First-principles data

r2SCAN+rVV10 predicts that substitutional Mn on the Ir site (MnIr) in rutile-type iridium oxide (site fraction 1/8) has a density of states within about 0.4 eV of the Fermi level of 0.417 states/eV per atom, a spin polarisation near the Fermi level of 5.79 %, a net spin moment of the cell of 1.668 μB and a largest spin moment on one atom of 2.565 μB. HISS predicts that substitutional Mn on the Ir site (MnIr) in Mg2IrAl3 (R-3m) (site fraction 1/8) has a density of states within about 0.4 eV of the Fermi level of 0.275 states/eV per atom, a spin polarisation near the Fermi level of 2.41 %, a net spin moment of the cell of 3.716 μB and a largest spin moment on one atom of 4.006 μB. r²SCAN gives a neutral Ir vacancy in IrSn4 (C2/m) (30-atom cell) a density of states within about 0.4 eV of the Fermi level of 0.379 states/eV per atom. r2SCAN+SOC predicts that substitutional S on the As site (SAs) (site 1 of 2) in Y4As3Sb (Cmmm) (site fraction 1/12) has a density of states within about 0.4 eV of the Fermi level of 0.123 states/eV per atom. r²SCAN predicts that substitutional P on the As site (PAs) in ScAsTe (P4/nmm) (site fraction 1/8) has a density of states within about 0.4 eV of the Fermi level of 0.304 states/eV per atom. r2SCAN+rVV10 predicts that Zr2PdAl (P4/mmm) has a density of states within about 0.4 eV of the Fermi level of 0.708 states/eV per atom. GGA-PBEsol predicts that Zr8GaCo3 (P422) has a density of states within about 0.4 eV of the Fermi level of 1.243 states/eV per atom, a shear modulus (Hill average) of 22.69 GPa, a Young's modulus (Hill average) of 64.19 GPa, a highest zone-centre vibration of the computed cell of 226.1 cm⁻¹, an energy of mixing from Zr2Co and Zr2Ga in the I4/mcm structure of 29.87 meV/atom and a Poisson's ratio (Hill average) of 0.414. GGA-PBEsol predicts that BaCa4Zn (P4/mmm) has a density of states within about 0.4 eV of the Fermi level of 1.183 states/eV per atom.